Calculated properties

r2SCAN with HSE06 band edges predicts that the point defect H_i in columbite-type SnO2 (in the growth that favours it most) has a midgap formation energy of -0.90 eV.

r2SCAN+rVV10 predicts that a neutral C vacancy in CuC2N3 (space group Cmcm) (C-rich) has a change in total magnetization of 0.0 Bohr magnetons.

r2SCAN with HSE06 band edges predicts that the point defect Al_Mg in MgTeO4 (space group P2/c, monoclinic) (in equilibrium with the phases into which the crystal would decompose) (remark: further charges may be stable) has a midgap formation energy of 0.28 eV.

hybrid DFT (HSE06) predicts that the N_As–C_As complex in GaAs has an E_bind for (C_As-N_As)′ from C_As′ + N_As^{×} (positive means attraction) of -0.22 eV.

DFT (r2SCAN) gives a dilute P solute in Co3Ga2Ge (space group Cmmm) (remark: it replaces Ge; with a chemical potential of -0.21 eV for the replaced atom) a dissolution energy from the elemental solute of -0.60 eV.

r2SCAN with HSE06 band edges predicts that the point defect H_i in Cu2BaGeS4 (space group P3121, trigonal) (in the growth that favours it most) (remark: further charges may be stable) has a formation energy in the +1 charge state with the Fermi level at the valence band maximum of 0.76 eV, a formation energy in the 0 charge state with the Fermi level at the valence band maximum of 1.85 eV and a formation energy in the -1 charge state with the Fermi level at the valence band maximum of 2.89 eV.

r2SCAN+rVV10 with HSE06 band edges gives the point defect W_Hf in CdI2-type HfS2 a full width at half maximum of the emission band at 300 K for electron capture at charge +1 of 0.36 eV.

hybrid DFT (HSE06) gives the (001) surface of GdO2 (space group C2/m) (ending in O over Gd, from the bulk band edges) an ionisation energy of 6.5 eV.

PBE0 gives Al on Si's site next to interstitial F in α-quartz SiO2 (space group P3221) (remark: Al_Si–F_i(0) can rearrange into a lower defect; Al_Si–F_i can rearrange into a lower defect; F_i can rearrange into a lower defect) an E_bind for (Al_Si-F_i)^{×} from Al_Si^{×} + F_i^{×} (positive means attraction) of 1.54 eV.

r2SCAN with HSE06 band edges gives Co on Ga's site in GaAlP2 (space group I-42d) a zero-phonon energy for electron capture at a centre of charge 0 of 1.65 eV, a Franck-Condon shift d_FC for capture of an electron by a center of charge 0 of 0.17 eV, a mean phonon energy E_ph for capture of an electron by the 0 charge state of 40 meV, a lower-bound estimate of the Huang–Rhys parameter S for electron trapping in charge state 0 of 4.1, a classical barrier for nonradiative electron capture in the 0 charge state of 3.34 eV and an E_em (radiative e⁻ capture, initial charge 0) of 1.49 eV.

r2SCAN with HSE06 band edges gives the point defect Mg_V in V2Mg2O7 (space group P-1, triclinic) (site 2i at 0.36 0.29 0.86) a (0/+1) donor level above the valence band of 1.51 eV, a (0/+1) donor level below the conduction band of 2.81 eV, a (-1/0) acceptor level above the valence band of 2.22 eV, a (-1/0) acceptor level below the conduction band of 2.10 eV, a (-2/-1) double acceptor level above the valence band of 2.42 eV and a (-2/-1) double acceptor level below the conduction band of 1.90 eV.

DFT (r2SCAN) predicts that the (001) facet of Yb2Ge (space group Pnma, orthorhombic) (top layer Yb, then Ge) has a change in distance of the outermost Yb atoms from the slab midplane on relaxation of 0.17 angstrom.

r2SCAN+rVV10 gives the (110) facet of ordered MgSn0.5Si0.5As2 (space group I-4, tetragonal) (top layer MgSiAs2, then As and, on the other side, top layer As, then MgSn) a γ_avg of 0.81 J m-2, a lowest empty surface level below the bottom of the conduction band of 0.55 eV and a mean tensile surface stress τ (in-plane average) of 0.7 N/m.

hybrid DFT (HSE06) predicts that the (001) facet of perovskite RuYO3 (top layer 2 O, then O, from the bulk band edges) has a conduction band minimum below the vacuum level of 3.4 eV.

r2SCAN with HSE06 band edges predicts that the point defect v_V in zircon VScO4 (in the growth that favours it most) (remark: further charges may be stable) has a formation energy in the -3 charge state with the Fermi level at the valence band maximum of 14.75 eV, a formation energy in the -4 charge state with the Fermi level at the valence band maximum of 18.30 eV and a formation energy in the -5 charge state with the Fermi level at the valence band maximum of 21.37 eV.

r2SCAN with HSE06 band edges predicts that the point defect V_As in MgZn2As2O8 (space group P21/c, monoclinic) (in the growth that favours it most) has a formation energy in the +3 charge state with the Fermi level at the valence band maximum of 2.54 eV, a formation energy in the +2 charge state with the Fermi level at the valence band maximum of 2.58 eV, a formation energy in the +1 charge state with the Fermi level at the valence band maximum of 4.54 eV, a formation energy in the 0 charge state with the Fermi level at the valence band maximum of 6.52 eV, a formation energy in the -1 charge state with the Fermi level at the valence band maximum of 9.11 eV and a formation energy in the -2 charge state with the Fermi level at the valence band maximum of 11.90 eV.